DFT results

Crystal; Symmetry; Method; Result
monoclinic Mo₂Cr₄Zn₃C₃; C2/c; DFT (r2SCAN); "number of electrons in occupied 4d states per Mo atom 5.2; DOS-weighted average of E − EF over occupied Mo 4d states -3.17 eV; number of electrons in occupied 3d states per Cr atom 5.2; DOS-weighted average of E − EF over occupied Cr 3d states -2.56 eV; number of electrons in occupied 3d states per Zn atom 9.9; DOS-weighted average of E − EF over occupied Zn 3d states -7.30 eV"
triclinic CeInSiS₄; P1̄; r2SCAN+rVV10; "number of electrons in occupied 3p states per Si atom 2.2; number of electrons in occupied 3p states per S atom 4.6; occupied S 3p band centre relative to the VBM -3.33 eV"
rhombohedral SrBiO₃; R3̄; DFT (r2SCAN); "⟨V_Bader⟩(Sr) 17.6 Å3; ⟨V_Bader⟩(Bi) 14.8 Å3; ⟨V_Bader⟩(O) 15.3 Å3"
tetragonal AgSb₂F₁₁; I4/mcm; DFT (r2SCAN); V/N 16 Å^3/atom